Calculated properties

wurtzite BP (P6_3mc), +2.4% biaxial strain in (11-20), no Poisson relaxation; PBE; directionally averaged hole effective mass (harmonic mean): 0.362 mₑ
HgAl2S4 (I-4); PW91 (remark: doubtful); directionally averaged hole effective mass (harmonic mean): 2.256 mₑ
MgO; GLLB-SC; directionally averaged hole effective mass (harmonic mean): 1.065 mₑ
B3 OZn; GLLB-SC; directionally averaged hole effective mass (harmonic mean): 0.399 mₑ; vs experimental value: OZn (wurtzite, P63mc): hole mass 0.59 m_e (single value)